Relaxed structures from a DFT study of Ni on Si's site at the 90° Shockley partial in Si (Fd-3m)

They can include metastable forms and reference structures, such as a clean host or a free molecule. Learned potentials proposed many of the starting structures, and made any amorphous part.

The defect in the dipole's cell (NiSi575, charge -2), relaxed in r2SCAN:
576
Lattice="18.8433 -18.9121 -0.0004 21.0148 18.9121 -0.0003 0 0 15.3992" pbc="T T T"
Si 16.461 -12.988 0.034
Si 23.083 -12.991 0.043
Si 18.674 -12.2 0.032
Si 25.255 -12.153 0.039
Si 11.93 -9.854 0.021
Si 7.47 -6.662 0.042
Si 9.701 -5.791 0.041
Si 30.738 3.37 0.042
Si 30.722 5.786 0.027
Si 32.951 6.66 0.034
Si 28.492 9.851 0.023
Si 15.162 12.169 0.014
Si 21.748 12.207 0.027
Si 17.339 12.996 0.02
Si 23.964 12.996 0.037
Si 21.006 -16.153 0.088
Si 16.564 -15.348 0.064
Si 9.691 -3.374 0.064
Si 31.816 -2.908 0.056
Si 5.062 -2.752 0.097
Si 37.987 -0.392 0.128
Si 35.373 2.76 0.068
Si 8.646 2.898 0.128
Si 4.338 3.568 0.095
Si 17.243 15.346 0.062
Si 23.865 15.356 0.076
Si 19.42 16.156 0.07
Si 4.734 -0.395 0.248
Si 2.477 0.4 0.171
Si 35.755 0.409 0.154
Si 31.449 -0.622 0.364
Si 9.086 0.619 0.53
Si 11.355 0.63 1.428
Si 29.327 -0.414 1.462
Si 15.748 -0.394 1.699
Si 13.147 -3.474 1.825
Si 19.915 -3.536 1.848
Si 15.447 -2.74 1.827
Si 28.685 -2.712 1.791
Si 18.013 0.392 1.772
Si 18.292 2.743 1.827
Si 11.774 2.912 1.787
Si 20.532 3.541 1.847
Si 13.987 3.603 1.808
Si 14.048 5.943 1.845
Si 15.296 -9.838 1.922
Si 21.952 -9.838 1.922
Si 28.517 -9.788 1.871
Si 17.526 -9.053 1.916
Si 10.813 -9.029 1.948
Si 24.149 -9.021 1.915
Si 17.563 -6.689 1.88
Si 24.181 -6.672 1.884
Si 30.716 -6.743 1.866
Si 32.912 -5.974 1.943
Si 13.082 -5.855 1.877
Si 19.797 -5.898 1.879
Si 26.386 -5.871 1.864
Si 26.483 -3.52 1.851
Si 22.159 -2.734 1.854
Si 22.579 -0.398 1.864
Si 24.941 0.346 1.931
Si 25.042 2.715 1.882
Si 27.327 3.457 1.871
Si 27.35 5.84 1.881
Si 20.634 5.902 1.875
Si 29.603 6.621 1.945
Si 16.256 6.707 1.869
Si 22.871 6.687 1.888
Si 9.684 6.807 1.864
Si 29.61 9.024 1.945
Si 16.275 9.051 1.901
Si 22.898 9.053 1.916
Si 11.892 9.846 1.868
Si 25.129 9.841 1.923
Si 18.474 9.852 1.912
Si 18.434 12.207 1.945
Si 17.692 -16.144 2.003
Si 19.89 -15.351 2.006
Si 13.099 -13.022 1.961
Si 19.787 -12.994 1.964
Si 15.32 -12.209 1.953
Si 21.985 -12.195 1.962
Si 10.825 -6.625 1.953
Si 6.314 -5.892 1.972
Si 32.851 -3.651 1.997
Si 6.24 -3.518 2.01
Si 34.991 -2.765 1.99
Si 8.461 -2.651 2.024
Si 31.975 2.635 1.981
Si 5.437 2.768 2.031
Si 34.182 3.517 1.978
Si 7.565 3.662 2.04
Si 7.507 5.995 1.97
Si 25.102 12.212 1.956
Si 20.633 13 1.956
Si 20.529 15.357 1.995
Si 22.726 16.15 2.008
Si 1.407 -0.401 2.092
Si 34.733 -0.406 2.092
Si 39.013 0.406 2.077
Si 32.5 0.311 2.208
Si 5.802 0.419 2.199
Si 8.082 -0.313 2.388
Si 12.375 -0.304 3.421
Ni 29.346 0.505 3.501
Si 14.67 0.407 3.599
Si 29.596 -3.652 3.742
Si 12.022 -2.647 3.741
Si 19.093 -0.403 3.698
Si 21.354 0.397 3.714
Si 28.452 2.516 3.733
Si 14.997 2.753 3.724
Si 10.772 3.762 3.737
Si 18.631 -9.852 3.846
Si 25.225 -9.82 3.844
Si 20.843 -9.062 3.842
Si 14.168 -9.048 3.842
Si 27.419 -9.035 3.797
Si 14.197 -6.668 3.806
Si 20.872 -6.708 3.809
Si 27.418 -6.714 3.788
Si 29.617 -5.972 3.775
Si 16.45 -5.902 3.799
Si 23.082 -5.914 3.808
Si 23.175 -3.57 3.784
Si 16.551 -3.539 3.758
Si 18.813 -2.753 3.763
Si 25.384 -2.81 3.795
Si 21.622 2.75 3.768
Si 17.222 3.538 3.753
Si 23.889 3.526 3.778
Si 17.323 5.895 3.788
Si 23.979 5.893 3.806
Si 10.777 6.067 3.776
Si 19.54 6.694 3.801
Si 26.232 6.665 3.803
Si 12.993 6.754 3.773
Si 26.254 9.046 3.842
Si 12.992 9.076 3.788
Si 19.568 9.054 3.832
Si 15.192 9.843 3.83
Si 21.785 9.844 3.843
Si 21.005 -16.154 3.94
Si 16.544 -15.358 3.921
Si 16.45 -12.998 3.885
Si 23.082 -12.992 3.893
Si 18.664 -12.211 3.883
Si 25.254 -12.155 3.888
Si 11.933 -9.852 3.869
Si 7.472 -6.664 3.891
Si 9.702 -5.793 3.89
Si 9.693 -3.375 3.913
Si 5.063 -2.752 3.948
Si 31.747 -2.832 3.896
Si 35.349 2.75 3.923
Si 30.731 3.361 3.869
Si 4.338 3.566 3.946
Si 30.736 5.778 3.867
Si 32.951 6.664 3.878
Si 28.493 9.848 3.87
Si 15.156 12.177 3.867
Si 21.749 12.206 3.876
Si 17.333 13.002 3.874
Si 23.965 12.994 3.886
Si 17.233 15.353 3.914
Si 23.866 15.355 3.926
Si 19.411 16.159 3.926
Si 25.916 -0.537 3.978
Si 31.227 -0.543 4.009
Si 37.942 -0.394 4.014
Si 2.478 0.399 4.026
Si 8.647 2.898 3.977
Si 4.736 -0.395 4.099
Si 35.686 0.394 4.054
Si 9.091 0.619 4.379
Si 28.189 -0.42 5.082
Si 11.36 0.63 5.276
Si 15.746 -0.396 5.549
Si 28.538 -2.752 5.61
Si 18.011 0.391 5.619
Si 11.776 2.912 5.635
Si 27.29 3.443 5.625
Si 28.516 -9.791 5.718
Si 30.714 -6.758 5.691
Si 17.549 -6.7 5.731
Si 24.143 -6.716 5.738
Si 26.348 -5.966 5.727
Si 13.08 -5.859 5.726
Si 19.78 -5.91 5.729
Si 19.884 -3.551 5.699
Si 26.405 -3.648 5.709
Si 13.146 -3.476 5.675
Si 22.113 -2.751 5.7
Si 15.446 -2.742 5.676
Si 22.349 -0.397 5.667
Si 24.581 0.377 5.669
Si 18.288 2.741 5.676
Si 24.977 2.723 5.701
Si 20.526 3.541 5.692
Si 13.99 3.601 5.657
Si 27.333 5.827 5.716
Si 14.049 5.942 5.693
Si 20.633 5.901 5.723
Si 16.257 6.704 5.717
Si 22.868 6.689 5.732
Si 9.684 6.805 5.713
Si 16.275 9.049 5.748
Si 11.893 9.834 5.708
Si 13.08 -13.034 5.809
Si 19.78 -13.002 5.814
Si 15.306 -12.222 5.804
Si 21.976 -12.209 5.813
Si 21.936 -9.857 5.773
Si 15.286 -9.849 5.772
Si 17.517 -9.064 5.767
Si 24.13 -9.053 5.768
Si 10.808 -9.036 5.795
Si 10.822 -6.63 5.802
Si 6.316 -5.892 5.821
Si 32.891 -5.948 5.783
Si 32.819 -3.61 5.819
Si 34.963 -2.755 5.838
Si 31.929 2.643 5.822
Si 34.157 3.502 5.838
Si 7.507 5.994 5.819
Si 29.593 6.604 5.779
Si 29.605 9.013 5.793
Si 22.897 9.054 5.764
Si 25.129 9.841 5.77
Si 18.474 9.852 5.76
Si 18.433 12.207 5.793
Si 25.103 12.212 5.805
Si 20.633 12.998 5.805
Si 20.527 15.355 5.844
Si 17.688 -16.149 5.853
Si 19.885 -15.357 5.857
Si 6.243 -3.519 5.859
Si 8.464 -2.651 5.873
Si 1.407 -0.403 5.944
Si 34.512 -0.42 5.948
Si 39.013 0.403 5.93
Si 5.439 2.767 5.881
Si 7.567 3.661 5.89
Si 22.725 16.148 5.858
Si 32.165 0.272 6.013
Si 5.806 0.419 6.048
Si 8.087 -0.313 6.237
Si 12.377 -0.304 7.272
Si 27.766 0.337 7.294
Si 29.59 -3.683 7.523
Si 14.671 0.407 7.451
Si 27.421 -6.742 7.644
Si 29.619 -6.001 7.595
Si 16.541 -3.544 7.612
Si 23.169 -3.55 7.632
Si 18.799 -2.757 7.62
Si 25.379 -2.76 7.611
Si 12.023 -2.647 7.592
Si 19.055 -0.404 7.57
Si 25.561 -0.4 7.616
Si 21.297 0.404 7.595
Si 28.328 2.648 7.593
Si 14.997 2.752 7.575
Si 21.603 2.753 7.622
Si 17.222 3.535 7.604
Si 23.868 3.535 7.62
Si 10.775 3.761 7.587
Si 17.323 5.892 7.637
Si 10.779 6.067 7.625
Si 26.228 6.664 7.645
Si 12.996 6.752 7.622
Si 12.992 9.075 7.634
Si 16.446 -13 7.733
Si 23.081 -12.996 7.743
Si 18.661 -12.212 7.733
Si 25.253 -12.161 7.74
Si 11.919 -9.865 7.72
Si 18.628 -9.852 7.697
Si 25.223 -9.829 7.696
Si 14.158 -9.059 7.693
Si 20.841 -9.06 7.693
Si 27.422 -9.057 7.655
Si 7.472 -6.665 7.74
Si 14.189 -6.676 7.657
Si 20.867 -6.703 7.661
Si 16.442 -5.908 7.651
Si 23.077 -5.903 7.657
Si 9.702 -5.794 7.739
Si 30.691 3.343 7.724
Si 30.698 5.767 7.721
Si 23.971 5.899 7.656
Si 32.932 6.644 7.729
Si 19.54 6.693 7.651
Si 26.251 9.046 7.69
Si 19.568 9.052 7.68
Si 15.19 9.847 7.672
Si 21.785 9.844 7.692
Si 28.492 9.846 7.717
Si 15.149 12.185 7.7
Si 21.75 12.205 7.724
Si 17.328 13.004 7.719
Si 23.965 12.994 7.734
Si 21.006 -16.156 7.788
Si 16.542 -15.361 7.769
Si 9.694 -3.376 7.762
Si 31.738 -2.869 7.768
Si 5.065 -2.753 7.796
Si 37.9 -0.399 7.836
Si 35.343 2.748 7.767
Si 8.649 2.897 7.827
Si 4.339 3.564 7.796
Si 17.224 15.358 7.756
Si 23.868 15.354 7.774
Si 19.404 16.158 7.77
Si 4.741 -0.396 7.948
Si 2.485 0.399 7.872
Si 35.618 0.384 7.857
Si 31.249 -0.588 8.089
Si 9.095 0.618 8.229
Si 28.987 -0.609 9.023
Si 11.365 0.63 9.128
Si 15.736 -0.395 9.411
Si 30.716 -6.757 9.533
Si 26.415 -3.589 9.53
Si 13.144 -3.476 9.528
Si 28.625 -2.887 9.466
Si 15.443 -2.743 9.532
Si 22.341 -0.39 9.535
Si 17.994 0.393 9.49
Si 24.569 0.413 9.544
Si 18.282 2.742 9.532
Si 11.777 2.913 9.487
Si 27.255 3.493 9.532
Si 13.991 3.601 9.509
Si 14.05 5.943 9.544
Si 15.286 -9.847 9.622
Si 21.942 -9.849 9.622
Si 28.52 -9.8 9.574
Si 17.517 -9.062 9.617
Si 10.808 -9.034 9.647
Si 24.137 -9.042 9.616
Si 17.549 -6.698 9.582
Si 24.156 -6.699 9.582
Si 32.903 -5.972 9.634
Si 13.079 -5.859 9.578
Si 19.779 -5.908 9.582
Si 26.361 -5.927 9.56
Si 19.883 -3.549 9.553
Si 22.113 -2.744 9.556
Si 24.951 2.752 9.558
Si 20.52 3.544 9.55
Si 20.63 5.904 9.576
Si 27.323 5.867 9.58
Si 29.589 6.617 9.64
Si 16.259 6.703 9.565
Si 22.865 6.692 9.585
Si 9.687 6.798 9.566
Si 16.276 9.048 9.591
Si 29.604 9.022 9.645
Si 22.896 9.055 9.615
Si 11.895 9.834 9.554
Si 18.474 9.85 9.608
Si 25.128 9.842 9.619
Si 18.433 12.206 9.638
Si 17.69 -16.148 9.698
Si 19.887 -15.356 9.704
Si 13.081 -13.028 9.659
Si 19.782 -12.999 9.663
Si 15.308 -12.218 9.653
Si 21.979 -12.203 9.661
Si 10.822 -6.628 9.653
Si 6.316 -5.893 9.67
Si 32.833 -3.64 9.678
Si 6.243 -3.52 9.708
Si 34.969 -2.76 9.69
Si 8.464 -2.652 9.723
Si 31.938 2.653 9.68
Si 5.44 2.766 9.73
Si 34.166 3.511 9.682
Si 7.568 3.66 9.739
Si 7.508 5.991 9.67
Si 25.102 12.213 9.654
Si 20.633 12.997 9.652
Si 20.528 15.354 9.687
Si 22.726 16.147 9.702
Si 1.399 -0.404 9.777
Si 34.585 -0.414 9.828
Si 38.999 0.401 9.751
Si 5.811 0.419 9.896
Si 32.288 0.305 9.966
Si 8.089 -0.313 10.085
Si 12.377 -0.304 11.13
Si 28.041 0.316 11.075
Si 14.673 0.408 11.315
Si 29.639 -3.728 11.417
Si 12.022 -2.647 11.444
Si 19.066 -0.401 11.432
Si 25.75 -0.393 11.372
Si 28.388 2.655 11.433
Si 14.997 2.754 11.43
Si 10.773 3.76 11.439
Si 18.635 -9.845 11.546
Si 25.225 -9.824 11.544
Si 14.163 -9.053 11.544
Si 20.85 -9.051 11.542
Si 27.42 -9.044 11.499
Si 14.192 -6.672 11.508
Si 20.881 -6.692 11.509
Si 27.421 -6.724 11.486
Si 29.637 -6.034 11.461
Si 16.446 -5.905 11.503
Si 23.096 -5.887 11.504
Si 16.546 -3.541 11.465
Si 23.2 -3.531 11.475
Si 18.806 -2.754 11.476
Si 25.422 -2.739 11.454
Si 21.312 0.407 11.468
Si 21.604 2.757 11.478
Si 17.222 3.537 11.461
Si 23.867 3.547 11.491
Si 17.323 5.895 11.49
Si 23.967 5.909 11.514
Si 10.779 6.065 11.479
Si 19.542 6.691 11.507
Si 26.22 6.682 11.512
Si 12.993 6.756 11.472
Si 12.991 9.081 11.486
Si 19.568 9.051 11.532
Si 26.248 9.059 11.545
Si 15.196 9.833 11.52
Si 21.786 9.84 11.546
Si 15.162 12.164 11.549
Si 21.009 -16.155 11.635
Si 16.551 -15.353 11.615
Si 16.453 -12.993 11.582
Si 23.083 -12.993 11.592
Si 18.668 -12.205 11.582
Si 25.254 -12.158 11.588
Si 11.925 -9.856 11.571
Si 7.471 -6.661 11.591
Si 9.702 -5.792 11.59
Si 9.693 -3.375 11.614
Si 31.777 -2.889 11.629
Si 5.064 -2.753 11.644
Si 35.354 2.755 11.617
Si 30.726 3.373 11.585
Si 4.34 3.566 11.643
Si 30.712 5.788 11.577
Si 32.944 6.656 11.582
Si 28.491 9.852 11.571
Si 21.749 12.202 11.574
Si 17.336 12.999 11.567
Si 23.964 12.993 11.583
Si 17.237 15.352 11.605
Si 23.866 15.353 11.621
Si 19.415 16.157 11.617
Si 37.947 -0.395 11.685
Si 2.483 0.399 11.707
Si 35.691 0.397 11.718
Si 8.647 2.897 11.678
Si 4.739 -0.396 11.79
Si 31.33 -0.607 11.986
Si 9.089 0.619 12.08
Si 29.072 -0.591 12.936
Si 11.356 0.63 12.979
Si 28.66 -2.87 13.327
Si 15.754 -0.395 13.271
Si 11.775 2.911 13.338
Si 28.517 -9.788 13.423
Si 30.724 -6.759 13.409
Si 17.56 -6.691 13.431
Si 24.169 -6.686 13.432
Si 13.081 -5.856 13.429
Si 19.794 -5.899 13.43
Si 26.374 -5.911 13.41
Si 26.446 -3.571 13.382
Si 13.146 -3.474 13.378
Si 19.908 -3.539 13.4
Si 15.447 -2.74 13.384
Si 22.147 -2.733 13.402
Si 22.452 -0.386 13.364
Si 18.024 0.391 13.36
Si 24.729 0.399 13.356
Si 18.291 2.742 13.387
Si 24.991 2.748 13.402
Si 20.531 3.538 13.413
Si 27.289 3.485 13.383
Si 13.987 3.606 13.359
Si 14.047 5.948 13.395
Si 20.634 5.9 13.433
Si 27.338 5.862 13.424
Si 16.257 6.705 13.417
Si 9.684 6.806 13.415
Si 16.275 9.049 13.447
Si 11.896 9.834 13.415
Si 17.7 -16.143 13.545
Si 13.093 -13.019 13.511
Si 19.788 -12.994 13.512
Si 15.319 -12.211 13.503
Si 21.984 -12.197 13.511
Si 15.294 -9.84 13.472
Si 21.949 -9.842 13.471
Si 17.525 -9.055 13.467
Si 10.811 -9.03 13.498
Si 24.144 -9.031 13.465
Si 10.824 -6.625 13.504
Si 32.92 -5.995 13.48
Si 6.313 -5.891 13.521
Si 32.871 -3.673 13.528
Si 34.994 -2.765 13.54
Si 31.965 2.657 13.54
Si 34.184 3.521 13.535
Si 7.507 5.994 13.52
Si 29.598 6.624 13.495
Si 22.871 6.684 13.452
Si 29.607 9.028 13.496
Si 22.897 9.051 13.472
Si 25.126 9.845 13.476
Si 18.474 9.85 13.459
Si 18.435 12.204 13.49
Si 25.1 12.215 13.507
Si 20.635 12.997 13.502
Si 20.531 15.353 13.538
Si 19.895 -15.35 13.551
Si 6.24 -3.518 13.559
Si 8.461 -2.651 13.573
Si 1.423 -0.402 13.625
Si 39.039 0.41 13.599
Si 5.437 2.767 13.58
Si 7.565 3.662 13.589
Si 22.729 16.147 13.552
Si 34.658 -0.41 13.667
Si 5.8 0.419 13.746
Si 32.394 0.318 13.811
Si 8.081 -0.313 13.936
Si 12.37 -0.304 14.974
Si 28.157 0.315 14.991
Si 14.661 0.409 15.155
Si 27.427 -6.708 15.343
Si 29.636 -5.994 15.325
Si 29.646 -3.678 15.304
Si 16.557 -3.537 15.312
Si 23.226 -3.52 15.327
Si 18.822 -2.75 15.322
Si 25.453 -2.725 15.311
Si 12.02 -2.647 15.293
Si 19.143 -0.403 15.286
Si 25.86 -0.389 15.252
Si 21.435 0.387 15.333
Si 21.638 2.744 15.332
Si 28.407 2.661 15.295
Si 14.995 2.755 15.276
Si 17.219 3.541 15.308
Si 10.771 3.762 15.287
Si 17.321 5.898 15.34
Si 10.777 6.068 15.327
Si 12.992 6.758 15.326
Si 12.99 9.082 15.344
Si 18.642 -9.84 15.396
Si 25.228 -9.817 15.394
Si 14.167 -9.049 15.393
Si 20.856 -9.044 15.392
Si 27.422 -9.031 15.351
Si 14.198 -6.668 15.357
Si 20.892 -6.685 15.358
Si 16.452 -5.901 15.351
Si 23.107 -5.877 15.354
Si 23.908 3.506 15.357
Si 23.988 5.88 15.371
Si 19.538 6.696 15.355
Si 26.238 6.665 15.365
Si 26.253 9.047 15.393
Si 19.567 9.055 15.383
Si 15.195 9.838 15.377
Si 21.784 9.846 15.396
